DFT results

Calculations on PtHgSi (#216) with optB88-vdW yield a computed Eg of 0.00 eV.
Calculations on BaSrZrTiO6 (Pmm2) with PBE0 yield a computed Eg of 4.85 eV.
In the lab, Ga0.5In0.5As (alloy) shows a band gap of 0.8 eV (polycrystal, 100 K, direct, n = 5e16 to 2.5e18 cm-3, photoconductivity). Calculations on CuAu-I ordered Ga0.5In0.5As (#115) (pressure: 1.5 GPa) with r²SCAN0 yield a computed Eg of 1.71 eV.
With vdW-DF-cx, we obtain for PdAuSn8 (C222) (+1.6% biaxial strain in the (010) plane) a computed Eg of 0.00 eV.
Calculations on GePbCSn (P3m1) with RPBE yield a computed Eg of 0.00 eV.
Calculations on PbSnSSe (#160) with HSE06@PBE yield a computed Eg of 0.16 eV.
Experimentally, Si0.5Ge0.5 (alloy, amorphous) has an optical gap of 1.45 eV (film, hydrogenated a-Si,Ge:H, about 50 at.% Ge, glow discharge, Tauc plot). With GW (G₀W₀@PBE), we obtain for zinc-blende Si0.5Ge0.5 a computed Eg of 1.01 eV.
Calculations on C3Si2 (R3m) (-1% biaxial strain in the (11-20) plane) with LDA yield a computed Eg of 0.27 eV.
With GW (G₀W₀@PBE), we obtain for SnGeSi2O8 (#5) a computed Eg of 6.27 eV.
With HSE06@PBE, we obtain for KMgYN2 (#115) a computed Eg of 2.03 eV.
With LDA, we obtain for NaZnO4 (#10) a computed Eg of 0.00 eV.
With PBE, we obtain for a freestanding sheet of iron selenide (FeSe) (+1.6% equibiaxial in-plane strain) (remark: doubtful) a computed Eg of 0.00 eV.